rev-vdW-DF2 predicts that the reaction Ir(CH2CHCH2)(CO)2* → Ir(CO)2* + CH2CHCH2* on Ir(100) (remark: this method missed its lab check) has an activation barrier from the adsorbed reactant of 0.16 eV.
RPBE//rev-vdW-DF2 predicts that HCOOH* → HCO* + OH* on the Ru(10-15) surface with 1.8 PhEt nm⁻² preadsorbed (1.69 nm² cell, PhEt: ethylbenzene) (remark: an adsorbed state may be short-lived) has an activation barrier from the adsorbed reactant of 0.55 eV.
optB88-vdW//rev-vdW-DF2 predicts that CH<sub>3</sub>CH(CH<sub>3</sub>)OH* dissociation to CH<sub>3</sub>CH(CH<sub>2</sub>)OH* + H* on C<sub>6</sub>H<sub>6</sub>/Mo(110) with 1.7 C<sub>6</sub>H<sub>6</sub> species/nm² (periodic surface cell of 1.75 square nanometres) (remark: the same calculation in rev-vdW-DF2 missed its lab check on clean surfaces' barriers) has an activation barrier from the adsorbed reactant of 1.01 eV.
r²SCAN+rVV10//rev-vdW-DF2 gives the reaction Rh(EtCp)(cod)* → Rh(cod)* + (EtCp)* on Rh(111) precovered with 5.7 CO per nm² (1.57 nm² cell, cod: 1,5-cyclooctadiene) (remark: the same calculation in rev-vdW-DF2 missed its lab check on clean surfaces' barriers; the saddle is mainly another motion than the bond's breaking; the slab's lower magnetic state isn't used) an activation barrier from the adsorbed reactant of 0.27 eV.
r²SCAN+rVV10//rev-vdW-DF2 gives the reaction SiCl3I* → SiCl2I* + Cl* on Co/Si-terminated CoSi2(110) (remark: the same calculation in rev-vdW-DF2 missed its lab check; a lower path, on which other bonds change too, may exist) an activation barrier from the adsorbed reactant of 1.05 eV and an energy of the transition state relative to the gas-phase reactant of 0.24 eV.
r²SCAN+rVV10//rev-vdW-DF2 gives CH<sub>3</sub>CH(CH<sub>3</sub>)N* dissociating to CH<sub>3</sub>C(CH<sub>3</sub>)N* + H* on Al/Cu-terminated η2-CuAl(001) (b < c < a) (remark: the same calculation in rev-vdW-DF2 missed its lab check) an activation barrier from the adsorbed reactant of 0.31 eV.
r²SCAN+rVV10//rev-vdW-DF2 gives the reaction AlH(CH3)2* → Al(CH3)2* + H* on Al/Ni-terminated NiAl(110) precovered with 3.0 (EtCp) per nm² (1.64 nm² cell) (remark: the same calculation in rev-vdW-DF2 missed its lab check on clean surfaces' barriers; the layer rearranges into a higher form than its reference, and a lower one may exist) an activation barrier from the adsorbed reactant of 0.23 eV and a reverse activation barrier from the separately adsorbed products of 0.18 eV.
optB88-vdW//rev-vdW-DF2 predicts that the reaction Ru(tmm)(CO)3* → Ru(CO)3* + tmm* on Al-terminated RuAl(100) precovered with 16.1 H per nm² (1.61 nm² cell, tmm: trimethylenemethane) (remark: the same calculation in rev-vdW-DF2 missed its lab check on clean surfaces' barriers; DFT didn't follow the whole path; the top lies below the separated reactants or products) has an activation barrier from the adsorbed reactant of -0.12 eV and an energy of the transition state relative to the gas-phase reactant of -2.30 eV.
optB88-vdW//rev-vdW-DF2 predicts that the decomposition of surface-bound SiFI to surface-bound SiF and I on Si-terminated ZrSi<sub>2</sub>(021) (c < a < b) (remark: the same calculation in rev-vdW-DF2 missed its lab check) has an activation barrier from the adsorbed reactant of 0.24 eV.
rev-vdW-DF2 gives the reaction Hf(CH3O)(MeCp)2(CH3)(NH3)* → Hf(CH3O)(MeCp)2(CH3)* + NH3* on Hf/N-terminated HfN(100) (remark: this method missed its lab check; the barrier may be far too high, as the path may not begin at the reactant's lowest pose; only an estimate, as no saddle converged) an activation barrier from the adsorbed reactant of 1.17 eV.
RPBE//rev-vdW-DF2 gives the dissociation of adsorbed MoO<sub>2</sub>Br<sub>2</sub> into adsorbed MoO<sub>2</sub>Br and Br on I-covered, Si-terminated tetragonal MoSi<sub>2</sub>(112) (5.6 I nm⁻²) (periodic surface cell of 1.24 square nanometres) (remark: the surface itself rearranges; the layer rearranges into a higher form than its reference, and a lower one may exist; the search may have missed a lower arrangement of the layer; the reactant is unbound in this method, so this means little) an activation barrier from the adsorbed reactant of 1.16 eV.
rev-vdW-DF2 predicts that SiH<sub>3</sub>I* dissociation to SiH<sub>3</sub>* and I* on NiSi(010) with mixed Ni/Si termination (indexed with b < a < c) (remark: this method missed its lab check; it probably has a faster way to split) has an activation barrier from the adsorbed reactant of 0.03 eV and an energy of the transition state relative to the gas-phase reactant of -1.14 eV.
rev-vdW-DF2 predicts that the dissociation of adsorbed SiH<sub>4</sub> into adsorbed SiH<sub>3</sub> and H on F-covered, Si-terminated tetragonal WSi<sub>2</sub>(112) (16.9 F nm⁻²) (periodic surface cell of 1.24 square nanometres) (remark: this method missed its lab check on clean surfaces' barriers; the surface itself rearranges; the layer has a lower arrangement that the search missed; the layer rearranges into a higher form than its reference, and a lower one may exist; may include a further rebuilding of the surface) has an activation barrier from the adsorbed reactant of 1.76 eV.
optB88-vdW//rev-vdW-DF2 predicts that CH<sub>3</sub>C(ads) → CH<sub>3</sub>(ads) + C(ads) on Al-terminated Ni<sub>2</sub>Al<sub>3</sub>(10-11) (remark: the same calculation in rev-vdW-DF2 missed its lab check) has an activation barrier from the adsorbed reactant of 1.67 eV.